Compound  Space group  Case  Theory  Heat of formation [eV atom⁻¹]  measured
TeS2  Pbca, No. 61  -  rev-vdW-DF2  0.12  -
intermetallic Ti6InGa  Pm-3, No. 200  -  DFT-r2SCAN  -0.24  -
Ni12Cu4Zn6PbBi2  P4/mmm, No. 123  -  DFT-r2SCAN  -0.08  -
Ta3Nb4B4C4  Immm, No. 71  -  DFT-r2SCAN  -0.75  -
Dy2O2(O2)  C2/m, No. 12  -  DFT-r2SCAN  -3.27  -
Er10ZrCoNi7Bi11  P1, No. 1  -  r2SCAN+rVV10  -0.77  -
Sc3Hf6Ti3AsTe23  P31m, No. 157  -  revTPSS  -0.85  -
SnSb2O6(OH)2  C2/m, No. 12  -  r2SCAN+rVV10  -1.46  -
CuAl3Si2O10  Pca2_1, No. 29  spin-unpolarized  DFT-r2SCAN  -2.71  -
AgInSi2As4  I-4, No. 82  -  r2SCAN+rVV10  -0.12  -
Sc3C2Cl  P-3m1  -  r2SCAN+rVV10  -1.25  -
KAlTiGeO6  C2, No. 5  -  DFT-r2SCAN  -2.64  -
CsSc2Hf2N5 (cesium scandium hafnium nitride)  R-3m, No. 166  -  DFT-r2SCAN  -1.75  -
zinc-blende BeS  F-43m, No. 216  -  HSE06+D3  -1.22  formation enthalpy = -56.1 kcal/mol (sphalerite, powder)
LiMnN (lithium manganese nitride)  P4/mmm, No. 123  -  DFT-r2SCAN  -0.36  -
Y6Ni16Ge7 (yttrium nickel germanide)  Fm-3m, No. 225  -  DFT-r2SCAN  -0.55  -